Compound	Space group	Theory	Remark	Magnetic moment [μ_B/atom]
PON	P2221	r2SCAN meta-GGA	-	0.00
Li2SO4	I-42d	r2SCAN meta-GGA	-	0.00
H6 Na2 Pt1	P6_3mc	r2SCAN meta-GGA	-	0.00
Bi2 Ni2 Pr1	P4/nmm	r2SCAN meta-GGA	4f moments left out	0.00
O11 Rb2 Si5	C2	r2SCAN+rVV10	-	0.00
Nb1 O6 Tc1	R3	r2SCAN+rVV10	-	0.00
Br1 S1 Ta1	P-3m1	HSE06+D3	-	0.00
Pd4 Se1	P-42_1c	r2SCAN meta-GGA	-	0.00
Al9 Sr5	R-3m	DFT (PBE)	-	0.00
Ag1 Ba1 P1	P4/nmm	r2SCAN+rVV10	-	0.00
Cu1 Sr1	P6_3/mmc	r2SCAN+rVV10	-	0.00
Er8 H8 Li2 S9	R-3m	r2SCAN meta-GGA	4f moments left out	0.00
lithium titanyl phosphate (LiTiO(PO4))	Pnma	r2SCAN meta-GGA	-	0.00
Ga2 Ge5 Rh3	I4/mmm	r2SCAN meta-GGA	-	0.00
HfSiS	P4/nmm	r2SCAN meta-GGA	-	0.00
Ba3 F14 Ni2	C2/m	r2SCAN+U	-	0.00
ScIrB4	P-6m2	r2SCAN meta-GGA	-	0.00
Al3 Ga1 Ru3 Zn1	P4mm	r2SCAN meta-GGA	-	0.00
Cs2 H4 Pt1	P4_2/mnm	r2SCAN+rVV10	-	0.00
Ba1 Mg1 Pd1	P4/nmm	r2SCAN meta-GGA	-	0.00
Ni2 Sb1 Tb5	I4/mcm	r2SCAN meta-GGA	4f moments left out	0.00
Er2 Ru2 Sn1	Cmmm	r2SCAN meta-GGA	4f moments left out; the magnetic order is undecided	0.00
Pd6 Sr2 Tl1	C2/m	r2SCAN meta-GGA	-	0.00
La2AgIn	Fm-3m	DFT (PBE)	-	0.09